DFT results

Formula & Space group & System & Method & Remark & Result \\
\hline
Ba3 C3 N3 Rh1(0001) surface & P6$_3$/m, hexagonal & 5.7 Å thick film & HSE06 hybrid DFT & - & ionization potential 1.94 eV \\
Pd4 Sb3 Sn1 Sr2 & P-4m2, tetragonal & neutral Sb vacancy (5-fold site), 30-atom supercell & r2SCAN meta-GGA & - & average outward relaxation of the first-neighbor shell around the defect 0.300 angstrom; maximum host-atom displacement 0.369 angstrom \\
Ni3 Si2 Y1 & P6$_3$/mmc, hexagonal & neutral Y vacancy, 36-atom supercell & r2SCAN meta-GGA & - & average outward relaxation of the first-neighbor shell around the defect -0.026 angstrom; maximum host-atom displacement 0.097 angstrom \\
C3 O1 Sc8 Se3 & R-3m, rhombohedral & neutral O interstitial, relative to the pure elements, supercell of 30 atoms & r2SCAN meta-GGA & - & formation energy -5.81 eV \\
Co5Ni2 & C2/m & (001) surface, 5.4 Å film & vdW-DF2 & - & magnetization M 1.43 μB/atom \\
BaLaNi2As2 & P-3m1 & (11-20) surface, 8.2 Å film & DFT-LDA & doubtful: it includes the strain energy of another functional's geometry & surface energy σ 1.23 J/m2 \\
S3 Te1 V1 W1 & P3m1, trigonal & As on the S site (site 5 of 6), site fraction 1/18 & PBEsol+DMFT & - & largest screened d-shell local moment in the paramagnetic phase 0.671 μ_B; largest equal-time local magnetic moment of any d shell 1.924 μ_B \\
Hf2Pt2AlBi & I-42d & - & r2SCAN meta-GGA & - & heat of formation -0.98 eV atom⁻¹ \\
In7PAs4Sb2 & R3m & neutral In vacancy (site 1 of 7), 42-atom cell & HSE06 hybrid DFT & doubtful & cell spin magnetic moment 0.500 μ_B; maximum atom-resolved spin moment 0.100 μ_B \\
Ag15 Pt1 & P-6m2, hexagonal & neutral Ag vacancy (site 1 of 5), supercell of 32 atoms, under silver-rich conditions & r²SCAN+SOC & - & formation energy 0.69 eV \\
Nb2 S1 Te7 W2 & P3m1, trigonal & Sb on the S site, site fraction 1/4 & rVV10 & - & D(E) averaged from about 0.4 eV below to about 0.4 eV above E$_F$ 0.564 states/eV per atom \\
In3P2Sb & Cm & Pb substituting for In (site 6 of 6), 1 in 18 & HSE06 hybrid DFT & doubtful & substitution energy E$_{sub}$ 1.57 eV \\
chromic oxide (Cr$_2$O$_3$) & Immm, orthorhombic & (010) surface, 7.7 Å thick film & PBEsol+U & not the ground state; doubtful: it includes the strain energy of another functional's geometry & surface energy σ 1.30 J/m2 \\
N4 Nb1 O2 Ta1 Y2 & Pm, monoclinic & - & PBEsol+DMFT & - & largest screened d-shell local moment in the paramagnetic phase 0.045 μ_B; largest equal-time local magnetic moment of any d shell 1.479 μ_B \\
Ir2 Zn1 Zr1(110) surface & Fm-3m, cubic & 6.6 Å thick film & r2SCAN meta-GGA & - & electron work function 4.49 eV \\
As2 La1 U1(110) surface & P4/mmm, tetragonal & 8.8 Å thick film & DFT (PBEsol) & - & electron work function 3.36 eV \\
PbCd2STe2 & P3m1 & - & DFT (PBEsol) & - & theoretical E$_{gap}$ 0.69 eV \\
rocksalt radium oxide(110) surface & - & 22.1 Å thick film & SCAN+rVV10 & - & ionization potential 2.62 eV \\
Al2 Ba2 Ge2 Hg1 Zn3 & C2, monoclinic & - & r2SCAN meta-GGA & - & volume 22.6 A^3/atom \\
RbBeCl3 & Cmc21 & (010) surface, 6.9 Å film & WC & - & electron affinity 1.40 eV \\
Al3 As4 Ga5 Sb4 & Cm, monoclinic & Hg on the Ga site (site 4 of 5), doped with 10% mercury & r2SCAN meta-GGA & - & lattice constant a 27.66 angstrom; b-axis lattice constant 4.157 angstrom; c lattice constant 7.276 angstrom; ⟨d⟩ from the doped site to its 4 NNs 2.715 angstrom; relative change in mean atomic volume 0.788 % \\
VAgAl2 & P4/mmm & (110) surface, 5.8 Å film & r2SCAN meta-GGA & doubtful & magnetization M 0.21 μB/atom \\
Hf1 S6 Zr2 & P-31m, trigonal & freestanding sheet, 3 monolayers & HSE06+D3 & - & cleaving energy 0.25 J/m2 \\
Fe1 Ir4 Zn1 & - & thin film exposing the (110) face, approximately 8 Å thick, with Os on the outermost Fe sites & DFT (PBEsol) & - & mean nearest-neighbour distance 2.555 angstrom; vertical height h between the lowest and highest atoms 6.354 angstrom; nearest-neighbour distance from a substitution site to the rest of the slab 2.538 angstrom \\
Ba2 Bi1 & I4/mmm, tetragonal & Sn on the Bi site, site fraction 1/10 & r²SCAN+SOC & doubtful: the average over energy may be far from the value at the Fermi level itself, and can even change the other way & D(E) averaged from about 0.4 eV below to about 0.4 eV above E$_F$ 0.457 states/eV per atom \\
Hf1 Se3 Te3 Zr2 & P3m1, trigonal & Bi on the Te site (site 3 of 3), site fraction 1/12 & PET-OMat-S (machine-learned potential) & doubtful: it includes the strain energy of another functional's geometry & substitution energy E$_{sub}$ 1.45 eV \\
Ir5 Mg1 W4 & P4/mmm, tetragonal & - & HSE06 hybrid DFT & - & theoretical E$_{gap}$ 0.00 eV \\
Ga1 P1 Se4 & P-42c, tetragonal & Sb on the Se site, site fraction 1/32 & rVV10 & - & cell spin magnetic moment 1 μ_B; maximum atom-resolved spin moment 0.143 μ_B \\
Ca2 Mg1 S3 & P-3m1, trigonal & - & HISS & - & theoretical minimum direct energy gap 4.960 eV; hole effective mass (harmonic mean over directions) 0.538 mₑ \\
Fe6 Ni4 Pd1 Pt3 & P1, triclinic & - & DFT (PBEsol) & - & D$_{calc}$ 12.21 g/cm^3; mean nearest-neighbour distance 2.528 angstrom; lattice constant a 4.503 angstrom; b-axis lattice constant 6.781 angstrom; c lattice constant 6.863 angstrom; mean Pt–neighbor distance (12 nearest neighbors) 2.595 angstrom \\
Pd1 Sr2 & I4/mmm, tetragonal & Pt on the Pd site, site fraction 1/9 & PET-OMAD-S (machine-learned potential) & - & substitution energy E$_{sub}$ -0.50 eV \\
O10 Sn1 Ti2 Zn2 Zr1 & Cm, monoclinic & - & DFT (PBEsol) & - & G$_{Hill}$ 51.72 GPa; Young's modulus E in the Hill approximation 140.4 GPa; frequency of the highest optical mode at Γ in the computed cell 766.9 cm⁻¹; enthalpy of mixing ΔH$_{mix}$ from the Cm end members Zn$_2$ZrTi$_3$O$_{10}$ and Zn$_2$ZrSn$_3$O$_{10}$ 21.19 meV atom⁻¹; VRH Poisson's ratio 0.358; speed of sound (longitudinal, polycrystalline) 6.819 km/s \\